First-principles data

| formula | symmetry | theory | result |
|---|---|---|---|
| Ba2Rh5Ge4 | Fmmm | r2SCAN | elastic stiffness C11 206 GPa; elastic stiffness C12 55.3 GPa; elastic stiffness C13 94.7 GPa; elastic stiffness C22 130 GPa; elastic stiffness C23 85.9 GPa; elastic stiffness C33 178 GPa |
| ordered Ba<sub>0.25</sub>Sr<sub>0.75</sub>MnO<sub>3</sub> | P-6m2 | r2SCAN+U shifted to the HSE06 gap | index of refraction at 589 nm for light polarized perpendicular to the c-axis 2.36; refractive index along the c axis at 589 nm 2.52 |